compound & space group & system & functional & remark & result \\
\hline
NaAgH2O2 & P21212 & - & DFT (PBEsol) & without LO-TO splitting & top optical phonon 3460 cm-1 \\
GeSi3C3Sn & P3m1 & +2.4% biaxial strain in the (11-20) plane, other dimensions held & GFN1-xTB (tight binding) & - & density of states within about 0.2 eV of the Fermi level 0.130 states/eV per atom; energy relative to the unstrained cell 16.72 meV/atom; mean in-plane stress, positive in tension 7.524 GPa \\